1. SiO2(amorphous)/HfO2(largely crystalline) with a layer of 50% W–50% Yb mixed oxide containing 10.9×10¹⁴ cations/cm²: r2SCAN with HSE06's opening (remark: a learned potential made the glass; this method failed its lab check; 4f levels left out) calculated slab bandgap 3.575 eV
2. amorphous SiO2/largely crystalline HfO2 with an oxide layer of 50% C and 50% Ta: r2SCAN with HSE06's opening (remark: a learned potential made the glass) calculated slab bandgap 4.730 eV